DFT results

fluorinated α-phase Al2O3(0001) with 15.3 F per square nanometre, reaction Al(hfac)3* → Al vacancy + Al(hfac)3(g) at a top Al atom (originally bonded to 3 O and 3 F), surface area of 1.37 nm² per cell by r2SCAN+rVV10 (remark: not checked against measurements) => desorption energy of the volatile etch product 1.23 eV
HfOF2 in the amorphous phase, reaction Hf(CH3)2* + 2 F* → Hf vacancy + HfF2(CH3)2(g) at a top Hf atom (originally bonded to 6 F), surface area of 1.39 nm² per cell by r2SCAN+rVV10 (remark: not checked against measurements; one site of one small amorphous model) => desorption energy of the volatile etch product 2.69 eV
fluorinated bixbyite In2O3(111) with 3.4 F/nm², reaction In(NMe2)2* + F* → In vacancy + InF(NMe2)2(g) at a top In atom (originally bonded to 3 O and 3 F), surface area of 1.78 nm² per cell by r2SCAN+rVV10 (remark: not checked against measurements; a state may be metastable) => desorption energy of the volatile etch product 5.63 eV
amorphous HfO2 with 6.7×10¹⁴ F atoms/cm², reaction Hf(Me2amd)2* + 2 F* → Hf vacancy + HfF2(Me2amd)2(g) (Me2amd = N,N'-dimethylacetamidinate) at a top Hf atom (originally bonded to 5 F and 1 O), surface area of 1.19 nm² per cell by HSE06-D3(BJ)//r2SCAN+rVV10 (remark: not checked against measurements; a state may be metastable; crowded by its periodic images; one patch of a glass that a learned potential made; the surface is metastable, as it has a lower form) => desorption energy of the volatile etch product 4.57 eV